DFT results

Formula  Case  Method  Remark  Share of the named motion in the band [%]
(101) surface of α-cristobalite SiO₂ with 4.9 Q³ silanols/nm²  band of the bend of CH bonded to two C and Hf (mixed with the C-C stretch of CH bonded to two C and Hf; the 3rd highest in wavenumber of 5 such; 8 modes per cell) at the reacting site after the step O-Hf(C5H5)2Cl* + H2O → O-Hf(C5H5)2(OH)* + HCl (earlier: HfCp2Cl2 binds at O-H and loses Cl as HCl), 1.6 nm² cell  r2SCAN+rVV10  the product may have lower forms  64